Calculated properties

We ran PET-MAD-S 1.6 (machine-learned potential) on Na2ZnSnCl6 [R3] (on the lattice of Na2CdSnCl6) and found that its min. optical phonon freq. at Γ (imag. as negative) is 37.67 cm⁻¹.

When Cu3AsTe4 [I-42m] is calculated with PET-OMat-S (machine-learned potential), the min. optical phonon freq. at Γ (imag. as negative) is 51.04 cm⁻¹.

We ran LDA on BiSbSSe₂ [P3m1] and found that its min. optical phonon freq. at Γ (imag. as negative) is 50.32 cm⁻¹.

When BaCuTe₂ [I4̄m2] is calculated with SevenNet-l3i5 (machine-learned potential), the min. optical phonon freq. at Γ (imag. as negative) is 47.99 cm⁻¹.

We ran GGA-PBEsol on TlCdRhBr₆ [P312] and found that its min. optical phonon freq. at Γ (imag. as negative) is 17.08 cm⁻¹, its ε∞ (isotropic average) is 5.363 and its static refractive index n(0) averaged over directions is 2.316.

When IrPt₄ [I4/m] (+2% strain along [110], no Poisson relaxation) is calculated with r²SCAN, the min. optical phonon freq. at Γ (imag. as negative) is 85.42 cm⁻¹.

We ran PET-OMAD-S (machine-learned potential) on Sn₅Ge₄Si₃ [P3m1] and found that its min. optical phonon freq. at Γ (imag. as negative) is 20.15 cm⁻¹.

When Cs₂HgGeSe₄ [I4̄2m] is calculated with GGA-PBEsol, the min. optical phonon freq. at Γ (imag. as negative) is 34.51 cm⁻¹, the ε∞ (isotropic average) is 5.918, the static refractive index n(0) averaged over directions is 2.433 and the birefringence (ne − no) is 0.433.

When VPd₂Cu [P4/mmm] is calculated with LDA, the min. optical phonon freq. at Γ (imag. as negative) is 112.9 cm⁻¹.

We ran PET-MAD-S 1.6 (machine-learned potential) on ScBiS₂ [P1] (remark: doubtful) and found that its min. optical phonon freq. at Γ (imag. as negative) is 25.88 cm⁻¹.

When TiNbV₄ [F4̄3m] (in the TiNbCr₄ lattice) is calculated with GGA-PBEsol, the min. optical phonon freq. at Γ (imag. as negative) is 174.1 cm⁻¹.

When CdGaSbTe [R3m] is calculated with PET-MAD-S 1.6 (machine-learned potential), the min. optical phonon freq. at Γ (imag. as negative) is 38.18 cm⁻¹, the κl,avg (300 K) is 7.760 W/m·K, the in-plane (⊥ c) lattice thermal conductivity at room temperature is 8.103 W/m·K, the c-axis lattice thermal conductivity at room temperature is 7.075 W/m·K and the direction-averaged lattice contribution to the thermal conductivity at room temperature with every element isotopically pure is 7.931 W/m·K.

When K2ScF5 [P4/mmm] is calculated with PET-MAD-S 1.6 (machine-learned potential), the min. optical phonon freq. at Γ (imag. as negative) is -52.89 cm⁻¹.

When YAlF6 [Fm-3m] is calculated with r²SCAN, the min. optical phonon freq. at Γ (imag. as negative) is -25.45 cm⁻¹, the ε∞ (isotropic average) is 1.887, the static refractive index n(0) averaged over directions is 1.374 and the birefringence (ne − no) is 0.000.

When RaS₂ [C2/c] is calculated with GGA-PBEsol, the min. optical phonon freq. at Γ (imag. as negative) is 50.97 cm⁻¹, the ε∞ (isotropic average) is 5.240 and the static refractive index n(0) averaged over directions is 2.289.

We ran GGA-PBEsol on Hf₂SnN [R3m] and found that its min. optical phonon freq. at Γ (imag. as negative) is 81.80 cm⁻¹, its phonon-limited in-plane resistivity ρab at room temperature is 11.85 μΩ-cm, its c-axis resistivity due to electron-phonon scattering at room temperature is 38.80 μΩ-cm, its electron-phonon coupling constant λ is 0.403 and its conduction-electron mean free path at room temperature is 8.426 nm.

When GaSb3Se3Te3 [Pm] (on the lattice of InSb3Se3Te3) is calculated with r2SCAN+rVV10, the min. optical phonon freq. at Γ (imag. as negative) is 36.66 cm⁻¹.

We ran r²SCAN on MoNi₂ [Cmcm] and found that its min. optical phonon freq. at Γ (imag. as negative) is 94.75 cm⁻¹.

We ran GGA-PBEsol on SrScAgSe₃ [Cmcm] and found that its min. optical phonon freq. at Γ (imag. as negative) is 43.67 cm⁻¹.

We ran GGA-PBEsol on RuNiZn₂ [P4/mmm] (in the FeNiZn₂ lattice) and found that its min. optical phonon freq. at Γ (imag. as negative) is 130.3 cm⁻¹.

When ordered TaNbGe₀.₅Si₀.₅ [P4mm] (in the Ta₂Zr₂GeSi lattice) is calculated with PET-OMat-S (machine-learned potential), the min. optical phonon freq. at Γ (imag. as negative) is 59.77 cm⁻¹.

We ran PET-OMat-S (machine-learned potential) on Ni3PtAl4 [Pmmm] (on the lattice of Ru3PtAl4) and found that its min. optical phonon freq. at Γ (imag. as negative) is 42.66 cm⁻¹.

We ran r²SCAN on Au₂SbAsS₄ [P1] and found that its min. optical phonon freq. at Γ (imag. as negative) is 33.04 cm⁻¹, its ε∞ (isotropic average) is 8.039 and its static refractive index n(0) averaged over directions is 2.835.

We ran PET-OMAD-S (machine-learned potential) on Zn4SnSiO8 [F-43m] and found that its min. optical phonon freq. at Γ (imag. as negative) is 79.95 cm⁻¹, its κl,avg (300 K) is 4.088 W/m·K and its direction-averaged lattice contribution to the thermal conductivity at room temperature with every element isotopically pure is 4.132 W/m·K.

We ran SevenNet-0 (machine-learned potential) on Au₂InO₄ [I4₁/a] and found that its min. optical phonon freq. at Γ (imag. as negative) is 78.49 cm⁻¹.

We ran rVV10 on AuH₄WNS₄ [I4̄] and found that its min. optical phonon freq. at Γ (imag. as negative) is -180.9 cm⁻¹.

We ran r²SCAN on Zn4SSe3 [I-42m] (-1% uniaxial strain along [001]) and found that its min. optical phonon freq. at Γ (imag. as negative) is 75.71 cm⁻¹, its ε∞ (isotropic average) is 6.158, its static refractive index n(0) averaged over directions is 2.481 and its birefringence (ne − no) is -0.010.

We ran r²SCAN on TaVIr₂O₈ [Immm] (+1% equibiaxial strain in (001)) and found that its min. optical phonon freq. at Γ (imag. as negative) is 69.51 cm⁻¹.

When TaW₅Mo₂ [I4/mmm] is calculated with GGA-PBEsol, the min. optical phonon freq. at Γ (imag. as negative) is 123.8 cm⁻¹, the phonon-limited in-plane resistivity ρab at room temperature is 4.404 μΩ-cm, the c-axis resistivity due to electron-phonon scattering at room temperature is 4.439 μΩ-cm, the electron-phonon coupling constant λ is 0.233 and the conduction-electron mean free path at room temperature is 21.39 nm.

When Au₄AgIn [C2/m] (+1.6% strain along [001], no Poisson relaxation) is calculated with r²SCAN, the min. optical phonon freq. at Γ (imag. as negative) is 36.48 cm⁻¹.

When VRh [Cmmm] (+4.5% biaxial strain in the (100) plane) is calculated with r²SCAN, the min. optical phonon freq. at Γ (imag. as negative) is 118.6 cm⁻¹.

We ran BEEF-vdW on Ca₂PbSb₂ [Immm] and found that its min. optical phonon freq. at Γ (imag. as negative) is 51.40 cm⁻¹.